DFT results

With rev-vdW-DF2, we obtain for the loss of one H atom from adsorbed CHCCHCHCCH to the Mo(111) surface, leaving CHCCHCHCC* and H* (remark: this method missed its lab check) a forward activation barrier from the adsorbed reactant of 0.56 eV and a transition-state energy relative to the gas-phase reactant of -6.76 eV.

Calculations on formation of cyclo[C(CHCH2)CHCHCHCHCH]* and H* from cyclo[C(CHCH3)CHCHCHCHCH]* on the Ru(10-11) facet with r²SCAN+rVV10//rev-vdW-DF2 (remark: the same calculation in rev-vdW-DF2 missed its lab check) yield a forward activation barrier from the adsorbed reactant of 0.34 eV.